DFT results

m-ZrO₂, La_Zr, charge 0, spin 1/2, about C1 symmetry, nucleus: Zr with 7 O at 2.03 to 2.33 Å, 3.93 Å from the atom with the most spin by PBEsol on HSE06 geometries (remark: a lower, rearranged state exists; the isotropic part lacks core polarization) => ⁹¹Zr anisotropic hyperfine coupling constant b (A∥ = a + 2b) -4.06 MHz
hafnium zirconium oxide HfZrO₄ (space group Pc), Sb_Hf, polar orthorhombic phase, Hf and Zr in alternate (001) planes, charge -2, spin 1/2, about C1 symmetry, nucleus: Zr with 7 O at 2.08 to 2.29 Å, 3.33 Å from the atom with the most spin by DD-PBE0 on HSE06 geometries (remark: hardly checked against measurements for such a metal; this charge is never the stable one; a lower, rearranged state exists; the orbital term is left out, and may be large; the isotropic part lacks core polarization) => ⁹¹Zr anisotropic hyperfine coupling constant b (A∥ = a + 2b) -8.97 MHz